{"formula": "aqueous [MoCl2(OH)3(H2O)]⁻", "case": "octahedral, triplet", "xc": "B3LYP-D4/C-PCM with 12 explicit outer waters", "mean bond length from Mo to Cl [Å]": 2.467, "mean bond length from Mo to hydroxide [Å]": 1.952, "mean bond length from Mo to water [Å]": 2.315, "number of hydrogen bonds donated to the outer waters": 4, "number of hydrogen bonds accepted from the outer waters": 6}
{"formula": "aqueous [MoCl3(OH)(H2O)2]⁻", "case": "octahedral, quartet", "xc": "B3LYP-D4/C-PCM with 12 explicit outer waters", "mean bond length from Mo to Cl [Å]": 2.488, "mean bond length from Mo to hydroxide [Å]": 2.055, "mean bond length from Mo to water [Å]": 2.188, "number of hydrogen bonds donated to the outer waters": 5, "number of hydrogen bonds accepted from the outer waters": 6}
{"formula": "aqueous [MoCl(H2O)5]²⁺", "case": "octahedral, quartet", "xc": "B3LYP-D4/C-PCM with 12 explicit outer waters", "mean bond length from Mo to Cl [Å]": 2.425, "mean bond length from Mo to water [Å]": 2.155, "number of hydrogen bonds donated to the outer waters": 10, "number of hydrogen bonds accepted from the outer waters": 2}
{"formula": "aqueous species MoCl5(H2O)⁻", "case": "six-coordinate octahedral, total spin 1", "xc": "B3LYP-D4/C-PCM with 12 explicit outer waters", "mean bond length from Mo to Cl [Å]": 2.411, "mean bond length from Mo to water [Å]": 2.022, "number of hydrogen bonds donated to the outer waters": 2, "number of hydrogen bonds accepted from the outer waters": 6}